Calculated properties

hexagonal ordered Hf<sub>0.5</sub>Zr<sub>0.5</sub>AuGa [P-6m2, #187], (0001) facet, terminated by Au over Ga by r2SCAN => work function 4.9 eV
CoRhAs [Pnma], (210) surface, ending in As over Rh by r2SCAN => outer atoms move out from slab middle (As) -0.01 Å
cubic MgO [Fm-3m, #225], vacancy-assisted diffusion of substitutional Li on Mg sites, rock-salt, q=-3 by HSE06 (remark: The guest and the vacancy have formal charges of one sign, so they may repel, and be kept together only by the definition) => migration barrier (in all three dimensions) 1.38 eV, top of the highest hop in which the guest moves 0.88 eV
CaTi2O5 [Pbam], interstitial H by r2SCAN with HSE06 band edges => zero phonon line (hole capture at charge 0) 3.69 eV, relaxation energy (hole capture at charge 0) 0.65 eV, mean phonon energy (hole capture at charge 0) 83 meV, lower bound on the Huang Rhys factor (hole capture at charge 0) 7.8, classical barrier to nonradiative capture (hole capture at charge 0) 3.58 eV, emission peak if radiative (hole capture at charge 0) 3.05 eV
anti-Ruddlesden-Popper Sr4P2O [I4/mmm] by r2SCAN+rVV10 => energy above hull 0.0 meV/atom, cohesive energy 4.34 eV/atom, density 3.90 g/cm³
cubic Ti<sub>2</sub>Tm<sub>2</sub>O<sub>7</sub> [Fd-3m, #227], Mn substituting for Ti by r2SCAN with HSE06 band edges (remark: further charges may be stable; Its formation energy is below zero at every Fermi level, so either the crystal takes up this defect in bulk, or a competing phase that would limit it isn't listed) => emission width at 300 K (hole capture at charge -1) 0.68 eV
alpha-quartz GeO2 [P3121], P on Ge's site next to a vacancy of O by r2SCAN (remark: P_Ge–v_O(+3) has rearranged away from the named sites; P_Ge–v_O(+3) may not be converged) => metastable transition level above valence band (+3/+2) 2.40 eV
monoclinic Pd<sub>2</sub>BaS<sub>4</sub> [P2<sub>1</sub>/m, #11], (010) facet, terminated by half a layer of PdS<sub>2</sub> over BaPdS<sub>2</sub>, from the bulk band edges by HSE06 => electron affinity 4.5 eV